Computed values

According to r2SCAN, the neutral Vac<sub>Si</sub> defect in a sheet of AlPSiS (48-atom simulation cell) has a thickness excluding van der Waals radii of 4.538 Å, an average displacement of first-nearest-neighbor atoms away from the defect site of -0.625 Å and a displacement d<sub>max</sub> of the most displaced host atom of 0.995 Å.
At the PBEsol level, Zr substituting for In in Zn2InPN4 (Pmn21) (1 in 4) shows an energy of substitution of -1.87 eV.
According to PET-OMat-S (machine-learned potential), As substituting for Ge (site 1 of 13) in SnGe13C2 (Cm) (1 in 39) has an energy of substitution of 0.29 eV.
According to HSE06, the neutral Vac<sub>Sn</sub> defect (4-fold site) in monoclinic SnSi<sub>3</sub>C (Cm, #8) (30-atom simulation cell, with respect to the elemental phases) (remark: doubtful: it includes the strain energy of another functional's geometry) has an E<sub>f</sub> of -0.06 eV.